Task: estimate the LDA result for tetragonal Ta19VMo12 in #107.
Answer: average DOS within approximately ±0.4 eV of the Fermi level 0.905 states/eV per atom

Q: What does HISS give for a neutral Au vacancy defect in tetragonal Ti2MoAu in #123 (32 atoms per supercell)?
A: The average DOS within approximately ±0.4 eV of the Fermi level is 0.559 states/eV per atom.

Q: What does PBEsol give for substitutional Hf on the Zr site (next to 4 Co and 3 Ni) in orthorhombic Zr4CoNi3 in #25 (on 1 of 16 sublattice sites)?
A: The average DOS within approximately ±0.4 eV of the Fermi level is 0.788 states/eV per atom.

Q: What does HSE06 give for substitutional Sn on the Zr site (8-fold site) in hexagonal Zr5Ge3 in #193 (on 1 of 20 sublattice sites)?
A: The average DOS within approximately ±0.4 eV of the Fermi level is 0.390 states/eV per atom.